## monoclinic NbTa10 (001) (C2/m), 7.1 Å thick film
SG4 results
density of states within about 0.2 eV of the Fermi energy: 1.021 states/eV per atom

## NiAs-type NbS (10-10), 16.9 Å thick film
HSE06 results
calculated bandgap: 0.00 eV

## Co2PtNi8 (C2/m)
HSEsol results
calculated bandgap: 0.00 eV

## trigonal AsAuLa (P3m1)
HSE06 results
remark: doubtful: it includes the strain energy of another functional's geometry
heat of formation: -1.11 eV/atom

## orthorhombic Nb2O8RuW (010) (Cmmm), 6.9 Å thick film
LDA results
vacuum work function: 5.17 eV

## hexagonal AgCa2Mg3 (10-10) (P6_3/mmc), 15.8 Å thick film
HISS results
calculated bandgap: 0.00 eV

## tetragonal CoRh2Ru (110) (P4/mmm), 5.6 Å thick film
PBEsol results
density of states within about 0.2 eV of the Fermi energy: 1.663 states/eV per atom
DOS spin polarization near E_F: -25.70 %
largest on-site spin moment: 1.683 μB

## hexagonal Co3Ni2Pd (P-6m2)
PBEsol results
second-order elastic constant C13: 137.9 GPa
second-order elastic constant C33: 401.2 GPa
second-order elastic constant C44: 81.88 GPa
largest on-site spin moment: 1.818 μB
Poisson's ratio from the Hill-averaged bulk and shear moduli: 0.312
isotropic aggregate V_P: 6.000 km/s